Q: What does r2SCAN+rVV10 give for InBa<sub>3</sub>Se<sub>4</sub>Br (#140)?
A: The atomic volume is 31.3 Å^3/atom.